formula; symmetry; theory; formation energy from the elements [eV per atom]
Lu2Hf2O7; No. 40; HSE06; -3.6